Simulation summary

crystal & system & method & remark & ¹⁷⁷Hf Fermi contact hyperfine interaction [MHz] & ¹⁷⁷Hf anisotropic hyperfine parameter b (A∥ = a + 2b) [MHz] \\
\hline
monoclinic HfO$_2$ & Sr$_{Hf}$ defect, charge -1, spin 1/2, about C1 symmetry, nucleus: Hf with 7 O at 2.04 to 2.21 Å, 3.09 Å from the atom with the most spin & HSE & this charge is never the stable one; the isotropic part lacks core polarization & -6.68 & -0.29 \\